First-principles data

Calculations on Ba₂Zn₂O₂TeSe (space group P3m1, trigonal) with r2SCAN meta-GGA yield a centroid of the Ba-projected phonon DOS of 98 cm-1, a centroid of the Zn-projected phonon DOS of 145 cm-1, a centroid of the O-projected phonon DOS of 353 cm-1, a centroid of the Te-projected phonon DOS of 105 cm-1 and a centroid of the Se-projected phonon DOS of 125 cm-1.

Calculations on zinc manganese selenide (Zn₄MnSe₅) (space group Cm, monoclinic) with r2SCAN meta-GGA yield a centroid of the Zn-projected phonon DOS of 145 cm-1, a centroid of the Mn-projected phonon DOS of 166 cm-1 and a centroid of the Se-projected phonon DOS of 157 cm-1.

With r2SCAN+rVV10, we obtain for UO₂(O₂)·4H₂O (space group C2/c, monoclinic) a centroid of the U-projected phonon DOS of 148 cm-1, a centroid of the O-projected phonon DOS of 411 cm-1 and a centroid of the H-projected phonon DOS of 1673 cm-1.

With r2SCAN+rVV10, we obtain for MgGeF₄ (space group C2, monoclinic) a centroid of the Mg-projected phonon DOS of 344 cm-1, a centroid of the Ge-projected phonon DOS of 172 cm-1 and a centroid of the F-projected phonon DOS of 291 cm-1.